First-principles data

formula; space group; case; theory; remark; result
HfPdCu; No. 123; (110)-oriented surface, thickness t = 4.7 Å; r²SCAN; -; vacuum work function 4.17 eV
CdZn₂STe₂; No. 119; (100)-oriented surface, thickness t = 8.4 Å; rMS-RPBEl; -; ionization potential 5.08 eV
TiNi2Al; P63/mmc; neutral Ni-on-Ti antisite, 32-atom cell; r²SCAN; -; "average outward movement of the atoms coordinating the defect site -0.007 Å; maximum change in position of a host atom 0.118 Å"
Nb₃W₆TaMo₂; No. 71; -; r²SCAN+SOC; -; density of electronic states g(E) within roughly 0.4 eV on either side of the Fermi level 0.461 states/eV per atom
NiSiP₂; No. 115; neutral P monovacancy, cell size N_atoms = 32; PBEsol+DMFT; -; "maximum long-time d-shell magnetic moment in the paramagnetic phase 0.172 Bohr magnetons; maximum equal-time d-shell moment 1.032 Bohr magnetons"
alpha-sodium monouranate; -; (100)-oriented surface, thickness t = 11.4 Å; HSE06; -; EA 3.12 eV
YScIn₂N₄; No. 119; (100)-oriented surface, thickness t = 11.8 Å; vdW-DF3-opt1; doubtful: it includes the strain energy of another functional's geometry; E_surf 1.11 J m⁻²
Hf₄ZrN₄; No. 87; neutral N monovacancy, pure-element reservoirs, 36-atom supercell; GGA-PBEsol; -; energy of formation 3.77 eV
HfZr₃O₈; No. 21; neutral Zr monovacancy (site 1 of 2), pure-element reservoirs, 36-atom supercell; MACE-MPA-0 (machine-learned potential); -; energy of formation 15.13 eV
CaNi₂Ga; No. 12; Na at the Ca position (20-fold site), 1/9 substitution; LDA; -; density of electronic states g(E) within roughly 0.4 eV on either side of the Fermi level 0.525 states/eV per atom
Ir₅CuAl₄; No. 123; (110)-oriented surface, thickness t = 8.4 Å; r²SCAN+rVV10; doubtful: it includes the strain energy of another functional's geometry; E_surf 2.67 J m⁻²
Mg₈Ag₂In; No. 44; (010)-oriented surface, thickness t = 7.1 Å; HSE06; -; computed Eg 0.00 eV
Ta₂PdS₆; No. 12; C at the S position (site 3 of 3), 1/18 substitution; r²SCAN+D3(BJ); -; substitutional energy 4.14 eV
ZrCu₇Al₅; No. 8; Cd at the Al position (next to 5 Al, 8 Cu and 1 Zr), 1/10 substitution; r²SCAN; -; density of electronic states g(E) within roughly 0.4 eV on either side of the Fermi level 0.290 states/eV per atom
Mn₈Si; No. 139; -; r²SCAN; -; "cell parameter a 7.387 Å; c-axis length 3.488 Å"
SrMg₅Te₂Se₄; No. 5; -; HSE06; -; mean atomic volume 24.0 Å3/atom